Computed values

According to PBEsol, rhombohedral LiN3 [R-3m, no. 166] has an atomic volume of 10.9 Å³ per atom. According to PET-OMat-S (machine-learned potential), tetragonal Ba2SrRuO6 [I4/m, no. 87] (-1.5% biaxial (001) strain at constant perpendicular cell length) (remark: not the ground state) has a wavenumber of the lowest-lying optical phonon at the Brillouin zone centre (negative if imaginary) of 56.77 cm⁻¹. According to MACE-MPA-0+D3(BJ) (machine-learned potential), monoclinic Ga2ZnSnN4 [Pm, no. 6] has a modulus of rigidity (Hill average) of 77.98 GPa, a VRH-averaged elastic modulus E of 200.2 GPa, an isotropic Poisson ratio (VRH) of 0.284, a longitudinal sound velocity v_l (polycrystalline) of 6.418 km s⁻¹, an isotropic aggregate V_S of 3.526 km s⁻¹ and a Debye temperature derived from elastic moduli of 503.4 K. At the HSE06 level, monoclinic Cs3RbAu2HCl [Pm, no. 6] shows a maximum zone-centre vibrational frequency of the computational cell of 444.4 cm⁻¹ and a Cs4Au2HCl–Rb4Au2HCl mixing energy (P2/m endmembers as reference) of 4.558 meV per atom. According to HSE06, tetragonal WMn2Pt [P4/mmm, no. 123] (remark: doubtful: it includes the strain energy of another functional's geometry) has a formation energy from the elements of 0.24 eV atom⁻¹. According to WC, trigonal ZrTi5N6 [P-3m1, no. 164] has a density of states N(E) averaged over approximately E_F ± 0.4 eV of 0.399 states/eV per atom. According to r2SCAN, monoclinic PbSi3O8 [P2/m, no. 10] (remark: without LO-TO splitting) has an ω_max(Γ) of 925 cm⁻¹. At the HSE06 level, hexagonal Sc2TeS [P63/mmc, no. 194] shows a bulk modulus B_0 of 89 GPa.